Compound  Space group  Case  Functional  Remark  Result
Sb2AsTe  R-3m, No. 166  -  GGA-PBEsol  -  length of lattice vector a 4.124 angstrom; cell parameter along the c axis 21.92 angstrom; density ρ 6.885 g/cc; mean distance to the closest neighbouring atom 2.950 angstrom
Cs2InH5  P4/mmm, No. 123  -  r2SCAN+D3(BJ)  -  calculated band-gap energy 1.98 eV
Ti8Ir  I4/mmm, No. 139  -  r²SCAN  -  volume 16.5 Å³ per atom
Ni7Mg  Fm-3m, No. 225  -  r²SCAN  -  near-Fermi-level density of states (DOS, window half-width ≈ 0.2 eV) 0.984 states/eV per atom; spin polarization around the Fermi energy -66.83 %; maximum local spin moment 0.756 Bohr magnetons
Ca2AuP  Cmcm  -  r²SCAN  -  volume 26.6 Å³ per atom
MgAgPt3Si  R3m, No. 160  -  r²SCAN  -  near-Fermi-level density of states (DOS, window half-width ≈ 0.2 eV) 0.285 states/eV per atom
Ag2YGaGeO6  C2, No. 5  under 1.5 GPa  GGA-PBEsol  -  CBM effective mass 0.48 m0
BaAg2Pd  Cmcm, No. 63  +1.6% equibiaxial strain in (100)  vdW-DF-cx  -  near-Fermi-level density of states (DOS, window half-width ≈ 0.2 eV) 0.358 states/eV per atom
IrNTe  P21/c  -  GGA-PBEsol  doubtful: two programs disagree under PBEsol  CBM effective mass 0.67 m0
CI3F  Pnma, No. 62  keeping the CBr3F lattice  HSE06+D3(BJ)  -  calculated band-gap energy 2.43 eV
MgZrCo2  Fm-3m, No. 225  -  HSE  -  E_f -0.02 eV/atom
Hf2OsIn  P4/mmm, No. 123  -  r²SCAN  -  E_f -0.43 eV/atom